Calculated properties

cubic indium oxide, point defect Ga_i, most stable configuration on the diffusion path by HSE06 (remark: a rival form or path lies close; not checked against measurements) -> Ω_rel for q = +3 with EF at the valence-band maximum 22.0 Å^3, relaxation volume (charge state +3, electron reservoir at the CBM) 39.8 Å^3
HfO2 in Pca21, Al on Hf's site next to F on O's site, in its lowest form at each charge by DD-r2SCAN (remark: not checked against measurements) -> Ω_rel for q = -2 with EF at the valence-band maximum -2.5 Å^3, relaxation volume (charge state -2, electron reservoir at the CBM) -6.1 Å^3, sensitivity of the defect formation energy to biaxial tensile strain in the (001) plane, charge state -2, electron chemical potential at the VBM -19 meV/%, strain derivative of the defect formation energy under uniaxial tension along [100], charge state -2, Fermi level at the VBM 28 meV/%
silicon in Fd-3m, Si vacancy at the perfect screw dislocation, Burgers vector 1/2⟨110⟩, line along ⟨110⟩, core structure: glide set, reconstructed with a double period, one defect per 15.4 Å of line by r2SCAN -> bulk defect relaxation volume (q = 0) -21.2 Å^3
Ge in Fd-3m, Pb on Ge's site at the extrinsic stacking fault on (111), charge 0 by r2SCAN (VASP) -> ΔV_rel at a site remote from the fault plane 14.7 Å^3
gallium phosphide, point defect Ga_i, ground-state configuration in each charge state by HSE06 (remark: not checked against measurements) -> Ω_rel for q = +2 with EF at the valence-band maximum 22.5 Å^3, relaxation volume (charge state +2, electron reservoir at the CBM) 16.0 Å^3, sensitivity of the defect formation energy to biaxial tensile strain in the (001) plane, charge state +2, electron chemical potential at the VBM -141 meV/%, strain derivative of the defect formation energy under uniaxial tension along [110], charge state +2, Fermi level at the VBM -69 meV/%
B1 zirconium nitride, S_N–V_N center, most stable configuration on the diffusion path by PBEsol (remark: a rival form or path lies close; not checked against measurements) -> relaxation volume 10.9 Å^3
aluminum nitride, point defect W_Al, ground-state configuration in each charge state by r2SCAN (remark: not checked against measurements) -> Ω_rel for q = +2 with EF at the valence-band maximum 5.9 Å^3, relaxation volume (charge state +2, electron reservoir at the CBM) 19.4 Å^3, sensitivity of the defect formation energy to biaxial tensile strain in the (001) plane, charge state +2, electron chemical potential at the VBM 19 meV/%, minimum ∂E_form/∂ε over orientations, uniaxial tension along [100] with lateral relaxation, charge state +2, Fermi level at Ev -9 meV/%, maximum strain derivative of the defect formation energy over orientations, uniaxial tension along [100], charge state +2, Fermi level at the VBM 14 meV/%
c-boron nitride, point defect Ni_B, ground-state configuration in each charge state by DD-r2SCAN (remark: not checked against measurements) -> relaxation volume of the defect with charge 0 8.6 Å^3, strain derivative of the formation energy in charge state 0 under tensile biaxial strain in the (001) plane -344 meV/%, formation energy change per unit tensile strain under [110] uniaxial stress, defect charge 0 -174 meV/%